{"compound": "GaN3ScY", "space_group": "Cm", "method": "DFT (PBE)", "average electron effective mass [m_0]": 0.28}
{"compound": "Pb3Zn2S3Se2", "space_group": "R3m", "method": "DFT (PBEsol)", "average electron effective mass [m_0]": 0.55}
{"compound": "sylvite (ClK)", "method": "SCAN", "average electron effective mass [m_0]": 0.45, "measured": "electron mass 0.92 m_e (rock salt, polaron mass)"}
{"compound": "S4SnTi", "space_group": "P-3m1", "system": "(0001) biaxial strain, ε = +2.4%", "method": "PBE+D3(BJ)", "remark": "doubtful: the gap is so narrow that the bands may be inverted", "average electron effective mass [m_0]": 0.76}
{"compound": "Sn4Se5S3", "space_group": "Cm", "system": "-0.5% uniaxial strain along [100]", "method": "DFT (PBE)", "average electron effective mass [m_0]": 0.33}
{"compound": "B2NP", "space_group": "P-6m2", "method": "DFT (LDA)", "average electron effective mass [m_0]": 0.28}
{"compound": "orthorhombic Sb2Se3", "method": "r2SCAN+D3(BJ)", "average electron effective mass [m_0]": 0.37, "measured": "electron mass 2.2 m_e"}
{"compound": "rock-salt RbF", "space_group": "Fm-3m", "method": "GLLB-SC", "average electron effective mass [m_0]": 0.54}
{"compound": "InN2Sc", "space_group": "P3m1", "method": "DFT (PBE)", "average electron effective mass [m_0]": 0.21}
{"compound": "Mg4Zn3O7", "space_group": "R3m", "system": "at 8 GPa", "method": "DFT (PBE)", "average electron effective mass [m_0]": 0.34}
{"compound": "BiInSe2Te", "space_group": "R3m", "method": "PBE+D3(BJ)", "average electron effective mass [m_0]": 0.19}
{"compound": "BrGa2P", "space_group": "P-6m2", "method": "DFT (PBE)", "average electron effective mass [m_0]": 0.77}